Formula & Case & Method & Remark & Result & measured \\
\hline
reaction Rh(acac)(CO)2(g) → Rh(s) + 3/2 C2H2(g) + 4 CO(g) + 2 H2(g) & acac: acetylacetonate & optB88-vdW//rev-vdW-DF2 & this method missed its lab check, putting depositions too far uphill & reaction energy without zero-point or thermal corrections 7.82 eV; reaction free energy ΔG(T = 200 °C, p$_i$ = 1 bar for each gas) 2.52 eV; reaction free energy ΔG(T = 300 °C, p$_i$ = 1 bar for each gas) 1.59 eV; reaction free energy ΔG(T = 400 °C, p$_i$ = 1 bar for each gas) 0.65 eV & - \\
diamond cubic silicon & point defect $\mathrm{Bi_{Si}}$ & DD-RSH-CAM & spin-orbit coupling matters here, and is left out; a less sure level; may be too deep; this method missed its lab check & E(+/0) - E$_{VBM}$ 1.02 eV; E$_{CBM}$ - E(+/0) 0.06 eV & Si (Fd-3m): defect level below the conduction band = 0.069 eV (for Bi, donor, ground state), defect level below the conduction band = 70.6 meV, or 0.0706 eV (for Bi, substitutional donor, +/0) \\
wurtzite aluminum nitride & point defect $\mathrm{As_{Al}}$, neutral defects, 1 × 10²⁰ cm⁻³, directionally averaged & r2SCAN + T-matrix and Boltzmann transport & this method missed its lab check & κ$_L$ (300 K, boundary MFP 20 nm) 27.1 W/m·K; κ$_L$ (300 K, boundary MFP 100 nm) 52.1 W/m·K; κ$_L$ (300 K, boundary MFP 1000 nm) 76.8 W/m·K & - \\
amorphous SiO$_2$ with 4.1 Si-CH$_3$ groups/nm² & C atom (in a molecule with no bond to the surface; bonded to 2 H, O and C; one of 3 alike) of intact adsorbed (3-aminopropyl)triethoxysilane, surface coverage 0.69 nm⁻² & r2SCAN+rVV10 & one small patch, and a learned potential made the glass & bond length d(C-H) 1.10 Å; bond length d(C-O) 1.42 Å; bonded C–C distance 1.51 Å; z coordinate relative to the highest non-hydrogen atom of the slab without adsorbate 3.1 Å & - \\
polar Pca2₁ HfO$_2$ containing Sm on 12.5% of cation sites together with compensating O-site vacancies on 3.12% of O sites & fully relaxed, one Hf$_{28}$Sm$_4$O$_{62}$ SQS, uniform shift-across (SA) switching path through Pbcm, O passing through the cation planes & r2SCAN meta-GGA & the same calculation in r2SCAN+rVV10 missed its lab check; real films switch at far lower fields & intrinsic coercive field from max. dE/dP along the path, forward switching 22.1 MV/cm; ideal coercive field from the steepest point of the switching energy profile, backward 31.6 MV/cm & - \\
TiCl$_4$/hydroxylated m-HfO$_2$(001), bridging OH density 7.6 nm⁻² & associative (non-dissociative) adsorption at 0.95 nm⁻² & ωB97M-V//r2SCAN+rVV10 & not checked against measurements & adsorption energy, defined as E(adsorbate/surface) − E(surface) − E(free adsorbate) -2.30 eV & - \\
H/4H-SiC(000$\bar{1}$) at a coverage of one H on every surface C site & etch step (*Si)3CH + H2O(g) → (*Si)3C(OH) + H2(g) (H2O replacing H), computational cell spanning 0.98 nm² in the surface plane & HSE06-D3(BJ)//r2SCAN+rVV10 with a ωB97M-V cluster correction & r2SCAN+rVV10 missed its lab check on barriers; a lower path may exist; on the hexagonally stacked one of this polytype's two terraces & activation energy E$_a$ with respect to the adsorbed reactant state 4.84 eV; TS energy relative to isolated reactants 4.69 eV; backward activation energy E$_a$,b (adsorbed products as reference) 3.24 eV; effective barrier (largest energy rise from an earlier to a later state along the pathway, including desorption) 4.84 eV & - \\
transfer of one hydrogen atom from adsorbed MoO(NH$_3$)(OH) to the Mo/N-terminated β-Mo$_2$N(001) surface to leave adsorbed MoO(NH$_2$)(OH) & - & RPBE//rev-vdW-DF2 & the barrier may be too low, as DFT didn't follow the whole path & reaction barrier measured from the adsorbed reactant 1.14 eV & - \\
single Li atom on unsupported 1H-phase MoTe$_2$ monolayer with one Mo atom removed & - & rev-vdW-DF2 on r2SCAN+rVV10 geometries & not checked against measurements; assumes that the spin changes freely; leaving the opening costs more & through-sheet diffusion barrier from the deepest site 1.09 eV & - \\
amorphous InGaZnO4 & Ga atom (bonded to 4 O; 2.83 Å from the defect) at interstitial H (charge +1; as a hydroxyl; nearest metals Ga at 2.4 Å, Zn at 2.5 Å, In at 2.7 Å, Ga at 2.8 Å and In at 3.1 Å) & HSE06 on r2SCAN geometries & such values missed their lab check; a learned potential made the glass; the sign means little, as η is near 1 & ⁷¹Ga QCC (C_Q) -16.2 MHz & - \\
native copper oxide, modeled as Cu$_2$O(100) with 5.6 bridging OH groups per nm², versus amorphous SiO$_2$ with 4.1 OH groups per nm² & initial uptake of tetrakis(dimethylamido)titanium with no inhibitor, precursor pressure of 10 Pa & transition-state theory on r2SCAN+rVV10 (no better than guessing on published processes) & this method missed its lab check on sticking probabilities; first steps on ideal surfaces, not a film's selectivity; one patch of a glass that a learned potential made; the slab has a lower form; this approach missed its lab check on selectivity; uptake on SiO2 may be too high & log10 of the uptake rate on oxidised Cu over that on SiO$_2$ at 150 °C 0.0; log10 of the uptake rate on oxidised Cu over that on SiO$_2$ at 250 °C 0.0; log10 of the uptake rate on oxidised Cu over that on SiO$_2$ at 350 °C 0.1 & - \\
Br–Zr pair (neutral atoms, isolated) & lowest state found, φ defined by V(r) = (Z_1Z_2e²/4πε_0r)φ(r) & scalar-relativistic r2SCAN & not checked against measurements; r2SCAN's free Zr atom has a configuration that isn't the lowest in CCSD(T) & screening function at an interatomic distance of 1.6 Å 0.00105; screening function at an interatomic distance of 1.8 Å 0.000270; screening function at an interatomic distance of 2 Å -0.000166; screening function at an interatomic distance of 2.2 Å -0.000392 & - \\